First-principles data

Task: estimate the HSE06 hybrid DFT result for CuBeBSe3 in C2221.
Answer: calculated bandgap 2.61 eV

Q: What does r²SCAN+rVV10 give for Cu2SnBr6 in R-3?
A: The total magnetic moment per atom is 0.00 Bohr magnetons per atom.